Simulation summary

We ran PBEsol ΔSCF on r2SCAN+rVV10 geometries on a Cl atom (bonded to Sn; accepting 2 H bonds from O; one of 2 alike) of intact adsorbed SnCl2 on hydroxylated (0001) surface of α-Al2O3 with a bridging OH density of 15.3 nm⁻² (adsorbed at a surface density of 0.73 × 10¹⁴ per cm²) (remark: its lab check passed, but had no case like this) and found that its core-level Cl 2p3/2 binding energy (from the vacuum level of the adsorbate-free surface, calibrated to one measured line) is 202.26 eV.
When a Cl atom (bonded to Al) of intact adsorbed AlCl3 on am-HfO2 with a surface F concentration of 6.7 at./nm² (adsorbed at a surface density of 0.84 × 10¹⁴ per cm²) is calculated with r2SCAN ΔSCF on r2SCAN+rVV10 geometries (remark: its lab check passed, but had no case like this; one small patch, and a learned potential made the glass; the surface is metastable, as it has a lower form), the core-level Cl 2p3/2 binding energy (from the vacuum level of the adsorbate-free surface, calibrated to one measured line) is 205.61 eV.
We ran HSE06 ΔSCF on r2SCAN+rVV10 geometries on a Cl atom (in Cl3Si; bonded to Si, and to Ti of the surface; Cl-Si 2.18 Å, Cl-surface Ti 2.66 Å) of the adsorbed product of the step Si2Cl6 → SiCl3* + SiCl3* (SiCl3 = trichlorosilyl) on bare rutile TiO2(110) (coverage 0.87 per nm²) (remark: its lab check passed, but had no case like this; the product may have lower forms) and found that its core-level Cl 2p3/2 binding energy (from the vacuum level of the adsorbate-free surface, calibrated to one measured line) is 204.75 eV.
We ran RPBE ΔSCF on r2SCAN+rVV10 geometries on a Cl atom (in ClH2Si; bonded to Si, and to Cu of the surface) of reacted SiH2Cl2 (split into ClH2Si (on Cu) and Cl (on Cu)) on uncovered (100) face of copper (adsorbed at a surface density of 0.99 × 10¹⁴ per cm²) (remark: its lab check passed, but had no case like this; other products may be lower) and found that its core-level Cl 2p3/2 binding energy (from the Fermi level, calibrated to one measured line) is 199.23 eV.
When a Cl atom (bonded to Mo) of intact adsorbed MoO2Cl2 on bare (110) face of In0.5Ga0.5As (adsorbed at a surface density of 0.69 × 10¹⁴ per cm²) is calculated with PBEsol ΔSCF on r2SCAN+rVV10 geometries (remark: its lab check passed, but had no case like this; the alloy is an ordered stand-in; less sure, as electrons probably drifted into a level that the hole pulls down), the core-level Cl 2p3/2 binding energy (from the vacuum level of the adsorbate-free surface, calibrated to one measured line) is 203.48 eV.
When a Cl atom (in Cl4Mo; bonded to Mo, and to Ag of the surface; one of 3 alike) of the adsorbed product of the step MoCl5 → MoCl4* + Cl* on uncovered (111) face of silver (adsorbed at a surface density of 0.87 × 10¹⁴ per cm²) is calculated with r2SCAN ΔSCF on r2SCAN+rVV10 geometries (remark: its lab check passed, but had no case like this; may be in another magnetic state; the product may have lower forms; may include a change of magnetic state), the core-level Cl 2p3/2 binding energy (from the Fermi level, calibrated to one measured line) is 196.45 eV.
When a Cl atom (bonded to 3 Ta of the surface; one of 2 alike) of reacted SiHCl3 (split into ClSi (on Ta), H (on Ta) and 2 × Cl (on Ta)) on uncovered (110) face of tantalum (adsorbed at a surface density of 0.81 × 10¹⁴ per cm²) is calculated with RPBE ΔSCF on r2SCAN+rVV10 geometries (remark: its lab check passed, but had no case like this; other products may be lower), the core-level Cl 2p3/2 binding energy (from the Fermi level, calibrated to one measured line) is 199.66 eV.
When a Cl atom (bonded to 3 F, and to O of the surface) of intact adsorbed ClF3 on clean m-ZrO2(-111) (adsorbed at a surface density of 0.75 × 10¹⁴ per cm²) is calculated with PBEsol ΔSCF on r2SCAN+rVV10 geometries (remark: its lab check passed, but had no case like this; at best metastable, as a reacted form is lower; less sure, as electrons probably drifted into a level that the hole pulls down), the core-level Cl 2p3/2 binding energy (from the vacuum level of the adsorbate-free surface, calibrated to one measured line) is 208.20 eV.
When a Cl atom (in ClGa; bonded to Ga; accepting an H bond from O) of the adsorbed product of the step O-GaCl2* + H → O-GaCl* + HCl (earlier: GaCl3 monomer binds at O-H and loses Cl as HCl) on (101) surface of α-cristobalite SiO2 with a single-silanol density of 4.9 nm⁻² (adsorbed at a surface density of 0.61 × 10¹⁴ per cm²) is calculated with HSE06 ΔSCF on r2SCAN+rVV10 geometries (remark: its lab check passed, but had no case like this; the product may have lower forms), the core-level Cl 2p3/2 binding energy (from the vacuum level of the adsorbate-free surface, calibrated to one measured line) is 204.75 eV.
We ran r2SCAN ΔSCF on r2SCAN+rVV10 geometries on a Cl atom (bonded to Si, and to Ta of the surface; one of 3 alike) of intact adsorbed SiHCl3 on clean (100) facet of the cubic polymorph of TaN (distorted structure) (adsorbed at a surface density of 0.65 × 10¹⁴ per cm²) (remark: its lab check passed, but had no case like this; the thin slab distorts; the surface is metastable, as it has a lower form; partly dissociated, with a bond stretched by over 18%; the slab is probably too thin, so it may be 0.4 eV off; at best metastable, as a reacted form is lower) and found that its core-level Cl 2p3/2 binding energy (from the Fermi level, calibrated to one measured line) is 199.35 eV.
When a Cl atom (in ClSi; bonded to Si) of reacted SiCl2 (split into ClSi (on W) and Cl (on W)) on uncovered (110) face of tungsten (adsorbed at a surface density of 0.88 × 10¹⁴ per cm²) is calculated with r2SCAN ΔSCF on r2SCAN+rVV10 geometries (remark: its lab check passed, but had no case like this; other products may be lower), the core-level Cl 2p3/2 binding energy (from the Fermi level, calibrated to one measured line) is 198.95 eV.
We ran r2SCAN ΔSCF on r2SCAN+rVV10 geometries on a Cl atom (in Cl3Si; bonded to Si; Cl-Si 2.10 Å) of reacted SiCl4 (split into Cl3Si (on O) and Cl (on In)) on bare bixbyite In2O3(111) (coverage 0.56 per nm²) (remark: its lab check passed, but had no case like this; other products may be lower) and found that its core-level Cl 2p3/2 binding energy (from the vacuum level of the adsorbate-free surface, calibrated to one measured line) is 205.83 eV.
When a Cl atom (bonded to Al of the surface) of reacted Si2Cl6 (split into Cl4Si2 (on Al and N) and 2 × Cl (on Al)) on bare (10-10) face of AlN (adsorbed at a surface density of 1.08 × 10¹⁴ per cm²) is calculated with HSE06 ΔSCF on r2SCAN+rVV10 geometries (remark: its lab check passed, but had no case like this; other products may be lower), the core-level Cl 2p3/2 binding energy (from the vacuum level of the adsorbate-free surface, calibrated to one measured line) is 202.77 eV.
When a Cl atom (bonded to Si, and to Ti of the surface; Cl-Si 2.17 Å, Cl-surface Ti 2.71 Å) of intact adsorbed SiMeCl3 on bare TiN(100) (coverage 0.86 per nm²) is calculated with r2SCAN ΔSCF on r2SCAN+rVV10 geometries (remark: its lab check passed, but had no case like this; at best metastable, as a reacted form is lower), the core-level Cl 2p3/2 binding energy (from the Fermi level, calibrated to one measured line) is 200.18 eV.
When a Cl atom (bonded to Si; Cl-Si 2.20 Å) of intact adsorbed Si2Cl6 on clean β-Si3N4(0001) slab (adsorbed at a surface density of 0.67 × 10¹⁴ per cm²) is calculated with HSE06 ΔSCF on r2SCAN+rVV10 geometries (remark: its lab check passed, but had no case like this; the surface is metastable, as it has a lower form; partly dissociated, with a bond stretched by over 18%; at best metastable, as a reacted form is lower), the core-level Cl 2p3/2 binding energy (from the vacuum level of the adsorbate-free surface, calibrated to one measured line) is 203.62 eV.
When a Cl atom (in AlCl2; bonded to Al) of the adsorbed product of the step AlCl3 → AlCl2* + Cl* on uncovered (0001) face of cobalt (adsorbed at a surface density of 1.19 × 10¹⁴ per cm²) is calculated with PBEsol ΔSCF on r2SCAN+rVV10 geometries (remark: its lab check passed, but had no case like this; the product may have lower forms), the core-level Cl 2p3/2 binding energy (from the Fermi level, calibrated to one measured line) is 198.89 eV.